[PBEsol] Al4 Pd1 Zn1 (space group R-3m), Zn-site Ga (Ga_Zn), 1 of 4 replaced: density of states within about 0.4 eV of the Fermi energy = 0.307 states/eV per atom